Na2InCrS4 in P2/m, #10 by r2SCAN -> In 5s electron count per atom (filled states) 0.9, In 5s-band center vs. VBM (occupied states) -6.07 eV, In 5p electron count per atom (filled states) 1.6, Cr 3d electron count per atom (filled states) 4.6, Cr 3d-band center vs. VBM (occupied states) -1.82 eV, S 3p electron count per atom (filled states) 4.9